B2GP-PLYP-D3(BJ)//ωB97X-D3(BJ) gives the reaction VO₂Br(g) + e⁻ → VOBr⁺(g) + O⁻(g) + e⁻ (remark: not checked against measurements) a thermodynamic threshold energy at 0 K of 13.17 eV.
LC-ωPBE-D3(BJ)/SMD//B3LYP-D4 predicts that the aqueous cleavage of the Si-O bond of SiF3-OSO2OH (a cluster model of SiO2 in sulfuric acid) by water (helped by H3PO4) (3 additional explicit H₂O, etchant at 1 mol L⁻¹, associative reaction path) (remark: this method missed its lab check; in ωB97M-V/SMD it lies below a neighboring minimum, so is no barrier from that side) has a ΔG(TS3, H transfer) vs. separated reactants at 25 °C of -61.5 kJ/mol.
binary-encounter-Bethe (BEB) theory on Hartree-Fock orbitals with an ωB97M-V threshold gives gaseous Ag(dmae) (name: (2-dimethylaminoethoxo)silver) (remark: not checked against measurements; Hartree-Fock's electronic state may differ from DFT's) an ionization rate constant Kiz for Maxwellian electrons at Te = 2 eV of 7.3e-16 m³/s, an ionization rate constant Kiz for Maxwellian electrons at Te = 3 eV of 4.6e-15 m³/s, an ionization rate constant Kiz for Maxwellian electrons at Te = 5 eV of 2.6e-14 m³/s and an ionization rate constant Kiz for Maxwellian electrons at Te = 10 eV of 1.3e-13 m³/s.
r2SCAN+rVV10 predicts that SrHfO₃ (perovskite, 8 f.u.) with 1 Mg-for-Hf and 2 Nb-for-Hf substitutions (most stable of the configurations tested, unstressed P1̄ structure) (remark: not checked against measurements) has a mean bond distance around Sr of 2.704 Å, a shortest Sr bond length of 2.485 Å, an effective number of nearest neighbors around Sr of 8.8, a maximum Sr displacement from the ideal position of 0.23 Å, a mean bond distance around Mg of 2.086 Å and a shortest Mg bond length of 2.031 Å.
r2SCAN-D4/SMD//B3LYP-D4 predicts that the aqueous cleavage of the Si-Si bond of SiH3-SiH3 (a cluster model of silicon) by OH⁻ with N(CH3)4⁺ (3 further explicit waters, etchant at 1 mol/L, its parts already together, associative path) (remark: this method missed its lab check; the change with temperature is unreliable) has a log10 k (Eyring, per bond, k in s⁻¹, 80 °C, 1 M preassociated etchant) of 4.9.
PW6B95-D3(BJ)//ωB97X-D3(BJ) gives an intermediate of the gas-phase ligand exchange Pt(MeCp)(CH3)3 + AlH3 → PtH(MeCp)(CH3)2 + AlH2(CH3) (singlet, with both the reactant and the product bonds) (remark: not checked against measurements) a relative enthalpy at 298 K (vs. separated reactants) of -31.8 kJ/mol.
HSE06 predicts that a Si atom (bonded to 3 O at 1.63 to 1.66 Å and 1 Si at 2.39 Å; 1.3 Å from the defect's centre; 2.5 Å into the amorphous SiO2 from the Si/SiO2 interface at the channel's lower face) at an O vacancy (charge 0; 2.2 Å into the amorphous SiO2 from the Si/SiO2 interface at the channel's lower face) in a stack of HfO₂/SiO₂/Si(001) (remark: one small model of the interface) has an IAO-derived net atomic charge q(Si) in the ground state of 1.34 e.
HSE06 gives an adsorbed O atom on an isolated single layer of 2D arsenic in the buckled honeycomb phase (remark: such sites, shapes and spins missed their lab check) a vertical distance of O above the outermost atomic plane, charge -2 of 1.26 Å and a net Bader charge of O in the -2 charge state of -1.22 e.
rev-vdW-DF2//r2SCAN+rVV10 gives the reaction CoCp(CO)2 → CoCp(CO)2* (between the inhibitors; CoCp(CO)2 = dicarbonyl(cyclopentadienyl)cobalt) at a full inhibitor layer of bis(dimethylamino)dimethylsilane (bound by SiMe2(NMe2)2 → SiC6H17N2* + ½ H2; 1.9 per nm²) on clean Ru(0001) (surface cell area 1.57 nm²) (remark: not checked against measurements; the inhibitors move aside, over an unknown barrier; the top may be a constrained point on the way into the layer) a transition-state energy referenced to the reactants at infinite separation of -0.10 eV and an activation barrier from the adsorbed state of 0.36 eV.
RPBE//rev-vdW-DF2 gives the surface reaction PF₃* → PF₂* + F* on the Si-terminated IrSi(011) surface (axes b < a < c) a forward activation barrier from the adsorbed reactant of 0.47 eV and a transition-state energy referenced to the vapour-phase reactant of -0.23 eV.
ωB97X-D3(BJ) gives gaseous Mo(CO)3(PF3)⁺ (doublet, cation of: tricarbonyl(trifluorophosphine)molybdenum) an E_ZPE of 0.970 eV.
r2SCAN + T-matrix and Boltzmann transport predicts that the S_{P} defect in zinc-blende aluminum phosphide [F4̄3m, #216] ([defect] = 1×10²⁰ cm⁻³, q = +1, ignoring scattering from mobile carriers) (remark: this method missed its lab check on dopants that give free carriers) has an average phonon-defect scattering rate at 1 THz due to the mass difference only of 5.4e-05 ns⁻¹, an average phonon-defect scattering rate at 1.5 THz due to the mass difference only of 0.00030 ns⁻¹, an average phonon-defect scattering rate at 2 THz due to the mass difference only of 0.0011 ns⁻¹, an average phonon-defect scattering rate at 3 THz due to the mass difference only of 0.0088 ns⁻¹, an average phonon-defect scattering rate at 4 THz due to the mass difference only of 0.045 ns⁻¹ and an average phonon-defect scattering rate at 6 THz due to the mass difference only of 0.057 ns⁻¹.
ωB97X-D3(BJ) predicts that gaseous ZnMeBr (name: bromo(methyl)zinc) has a Hirshfeld charge on Zn of 0.49 e, a net Hirshfeld charge on the Me ligand of -0.19 e and a Hirshfeld charge on Br of -0.30 e.
optB88-vdW//rev-vdW-DF2 predicts that CH₃N* -> CH₃* + N* on γ-TiAl(110) with Al termination (remark: not checked against measurements) has a reaction energy at infinite separation of the adsorbed species of -0.69 eV.
binary-encounter-Bethe (BEB) theory on Hartree-Fock orbitals with an ωB97M-V threshold gives gaseous FeI2 (name: iron diiodide) (remark: not checked against measurements; its ionization threshold is unsure; Hartree-Fock's electronic state may differ from DFT's) a total ionisation cross section σ_ion for 10 eV electrons of 0.0797 Å², a total ionisation cross section σ_ion for 12 eV electrons of 1.45 Å², a total ionisation cross section σ_ion for 15 eV electrons of 4.23 Å², a total ionisation cross section σ_ion for 20 eV electrons of 7.67 Å², a total ionisation cross section σ_ion for 30 eV electrons of 11.4 Å² and a total ionisation cross section σ_ion for 50 eV electrons of 13.4 Å².
rev-vdW-DF2//r2SCAN+rVV10 gives H-terminated Si(100)-(2×1), one H per dimer atom, after substituting F for 5.1 H per nm² (1.18 nm² supercell) (remark: r2SCAN+rVV10 missed its lab check on level shifts) a ΔE_vac vs. the unmodified surface (referenced to the potential deep in the slab) of 1.15 eV.